Calculated properties

crystal, space group, method, result
CaAgAsO4, I-4, B1WC, calculated E_g^dir 3.572 eV
ZrAuGa, "P63/mmc, no. 194", PET-OMat-S (machine-learned potential), cell volume per atom 18 Å³ per atom
LiHfPdAl, "F-43m, no. 216", vdW-DF-cx, ΔH_f -0.6 eV/atom
Mg2Y6GaSi3, "I4mm, no. 107", r2SCAN+D3(BJ)-ATM, density of states within about 0.4 eV of the Fermi energy 0.711 states/eV per atom